DFT results

## amorphous SiO2 with 4.1 OH per nm², Mo(CO)6 adsorbed on a full inhibitor layer of bis(dimethylamino)dimethylsilane (bound by SiMe2(NMe2)2 + H* → SiC4H12N* + C2H7N; 2.1 per nm²), 1.45 nm² cell
transition-state theory on optB88-vdW//r2SCAN+rVV10 results
remark: not checked against measurements; one patch of a glass that a learned potential made; the slab has a lower form; with estimated vibrations
Arrhenius desorption activation energy of the intact molecule at 250 °C: 0.65 eV
log10 of the rate constant for non-dissociative desorption in s⁻¹ at 150 °C: 8.7
log10 of the rate constant for non-dissociative desorption in s⁻¹ at 250 °C: 10.2
log10 of the rate constant for non-dissociative desorption in s⁻¹ at 350 °C: 11.2